Computed values

formula; space group; system; functional; DOS within ~0.2 eV of E_F [states/eV per atom]; mean magnitude of the group velocity on the Fermi surface [10⁵ m/s]; near-E_F spin polarization [%]; largest single-site spin moment (m_max) [Bohr magnetons]; E(ε) − E(0) [meV per atom]; average in-plane stress (tensile positive) [GPa]
tetragonal FeCoNi; No. 107; +1% biaxial strain in the (100) plane; DFT (PBE); 1.127; 2.560; -70.91; 2.640; 1.752; 2.898